DFT results

## HfNb2Ir9 in P-3m1
DFT-HSE06 results
volume: 14.8 Å³/atom

## Au6CaLa5 in No. 71
optB88-vdW results
remark: doubtful: it includes the strain energy of another functional's geometry
energy of formation: -0.79 eV/atom

## 1T-chromium ditelluride, ultrathin sheet, 2-layer slab
rev-vdW-DF2 results
net moment: 0.82 μB/atom

## Hf2TiSe2Te4, As substituting for Te (next to 3 Hf) in a sheet, 1 in 12
DFT-HSE06 results
remark: doubtful
work function: 5.42 eV

## ScTa5Nb3 in Imm2
DFT-r2SCAN results
density of states within about 0.4 eV of the Fermi level: 1.309 states/eV per atom
energy of mixing from ScNb8 and ScTa8 in the I4/mmm structure: -4.193 meV/atom

## (100)-oriented Ge3LaPt surface in No. 107, 4.5 Å slab
HISS results
calculated band gap: 0.00 eV

## (11-20)-oriented AlCaCuZn surface in No. 160, 4.2 Å slab
DFT-PBEsol results
density of states within about 0.2 eV of the Fermi level: 0.738 states/eV per atom

## (010)-oriented LaOSe2V surface in No. 12, 5.8 Å slab
DFT-r2SCAN results
mean distance to the nearest neighbour: 2.289 Å
distance between the film's outermost nuclei: 4.484 Å
shortest distance between two atoms: 1.707 Å